Within r2SCAN, Na3H2Cl [No. 164] is found to have an ab-plane effective electron mass of 0.50 mₑ and an electron mass parallel to the c-axis of 0.91 mₑ.

CuVF6 [P-1] was studied in r2SCAN, where its m_e* at 8° from [10−1] equals 1.8 mₑ, its m_e* at 12° from [101] equals 4.4 mₑ and its electron effective mass at 3° from the normal to the ac plane equals 15 mₑ.

Ta5Y11O28 [No. 6] was studied in r2SCAN, where its electron effective mass along the b axis equals 6.0 mₑ, its electron effective mass along a direction 3° from the reciprocal axis c* equals 9.8 mₑ and its electron mass 3° off the a-axis equals 27 mₑ.

BiLiCs2 [No. 63] was studied in r²SCAN+rVV10, where its electron mass parallel to the c-axis equals 0.19 mₑ, its electron effective mass along a equals 0.19 mₑ and its electron effective mass along the b axis equals 0.20 mₑ.

MnAgBrCl6 [No. 5] was studied in r²SCAN+U+rVV10, where its electron effective mass along a equals 2.8 mₑ and its electron effective mass along the b axis equals 12 mₑ.

PuTlKBr6 [No. 163] was studied in r²SCAN+rVV10, where its ab-plane effective electron mass equals 35 mₑ and its electron mass parallel to the c-axis equals 28 mₑ.

GaPr2SbO7 [No. 74] was studied in r2SCAN, where its electron effective mass along a equals 0.34 mₑ, its electron mass parallel to the c-axis equals 0.37 mₑ and its electron effective mass along the b axis equals 0.38 mₑ.

BaMnMoO6 [P312] was studied in r²SCAN+U, where its ab-plane effective electron mass equals 2.5 mₑ.

Within r²SCAN+U, SrNi2(AsO4)2·2H2O [No. 12] is found to have an electron effective mass along [101] of 0.47 mₑ and an effective mass of electrons in the plane perpendicular to that direction of 0.43 mₑ.

Within r2SCAN, K2CAsPO7 [No. 11] is found to have an electron effective mass along the b axis of 0.49 mₑ, a m_e* at 2° from [101] of 7.0 mₑ and an electron mass 26° off the a-axis of 30 mₑ.

Within r2SCAN, CuLiO [No. 139] is found to have an ab-plane effective electron mass of 0.66 mₑ and an electron mass parallel to the c-axis of 0.58 mₑ.

Within r²SCAN+rVV10, NpAgCl6 [No. 148] is found to have an ab-plane effective electron mass of 4.9 mₑ and an electron mass parallel to the c-axis of 9.2 mₑ.

Ag2F3 [No. 15] was studied in r2SCAN, where its electron mass in a direction 11° away from the perpendicular to the b–c plane equals 1.1 mₑ, its electron effective mass along the b axis equals 4.2 mₑ and its m_e* (11° from [001]) equals 7.8 mₑ.

Within r²SCAN+rVV10, InHgTlCl2 [No. 11] is found to have an electron effective mass along the b axis of 0.44 mₑ, an electron mass in a direction 13° away from the perpendicular to the b–c plane of 0.46 mₑ and a m_e* (13° from [001]) of 1.6 mₑ.

Within r²SCAN+rVV10, SmYBr3 [C2/m] is found to have an electron effective mass along the b axis of 0.96 mₑ, an electron mass parallel to the c-axis of 1.6 mₑ and an electron effective mass m* parallel to the reciprocal axis a* of 33 mₑ.

SrAl4O7 [C2/c] was studied in r2SCAN, where its electron mass 22° off the a-axis equals 0.42 mₑ, its electron effective mass along the b axis equals 0.45 mₑ and its electron effective mass along a direction 22° from the reciprocal axis c* equals 0.45 mₑ.

Within r2SCAN, Nb3Ra2CsO10 [No. 123] is found to have an ab-plane effective electron mass of 0.31 mₑ.

Within r²SCAN+rVV10, C24H30Ho2O18P6 [No. 2] is found to have an electron mass 8° off the a-axis of 1.4 mₑ and an electron effective mass at 18° from the normal to the ac plane of 4.1 mₑ.

Within r²SCAN+rVV10, WO9S2 [No. 14] is found to have a m_e* (9° from [001]) of 9.5 mₑ, an electron effective mass along the b axis of 10 mₑ and an electron mass in a direction 9° away from the perpendicular to the b–c plane of 41 mₑ.

OsCa2Na2O6 [No. 12] was studied in r2SCAN, where its electron effective mass along the b axis equals 30 mₑ and its electron mass in a direction 5° away from the perpendicular to the b–c plane equals 34 mₑ.

Within r²SCAN+rVV10, UAcK2Se4 [No. 10] is found to have an electron mass 4° off the a-axis of 0.32 mₑ, an electron effective mass along the b axis of 0.39 mₑ and an electron effective mass along a direction 4° from the reciprocal axis c* of 0.82 mₑ.

Within r²SCAN+rVV10, MnSb4S7 [No. 12] is found to have an electron effective mass along the b axis of 0.15 mₑ, an electron effective mass along a of 0.20 mₑ and a conduction-band effective mass normal to the (001) plane of 1.5 mₑ.

Within r²SCAN+rVV10, LaSrAsO [No. 26] is found to have an electron mass parallel to the c-axis of 0.28 mₑ, an electron effective mass along a of 0.35 mₑ and an electron effective mass along the b axis of 0.55 mₑ.

Within r²SCAN+rVV10, Ba3CaSe4 [P4/mmm] is found to have an ab-plane effective electron mass of 0.33 mₑ and an electron mass parallel to the c-axis of 1.5 mₑ.

Within r2SCAN, In6Ba8O17 [No. 12] is found to have an electron effective mass along [10−1] of 0.38 mₑ, an electron effective mass along the b axis of 0.41 mₑ and an electron effective mass along [101] of 0.53 mₑ.

Nb2KPS10 [No. 29] was studied in r²SCAN+rVV10, where its electron effective mass along the b axis equals 3.9 mₑ, its electron mass parallel to the c-axis equals 4.1 mₑ and its electron effective mass along a equals 9.9 mₑ.

C12H14B2F8N2 [No. 14] was studied in r²SCAN+rVV10, where its electron effective mass along a equals 8.8 mₑ and its electron effective mass along the b axis equals 15 mₑ.

Within r²SCAN+rVV10, C8H6O4S2W [No. 2] is found to have an electron mass in a direction 6° away from the perpendicular to the b–c plane of 3.6 mₑ, a m_e* at 6° from [011] of 6.3 mₑ and an effective electron mass along a direction 23° from [010] of 20 mₑ.

Within r²SCAN+U, RuNiLaBaO6 [No. 82] is found to have an ab-plane effective electron mass of 7.1 mₑ and an electron mass parallel to the c-axis of 6.3 mₑ.

Within r2SCAN, GdLiSeS [No. 160] is found to have an ab-plane effective electron mass of 0.57 mₑ and an electron mass parallel to the c-axis of 0.60 mₑ.

Within r²SCAN+U, K2FeAs2O8 [No. 147] is found to have an ab-plane effective electron mass of 35 mₑ.

Within r2SCAN, Ti3Bi4O12 [No. 9] is found to have an electron mass parallel to the c-axis of 0.91 mₑ and an electron effective mass along the b axis of 1.0 mₑ.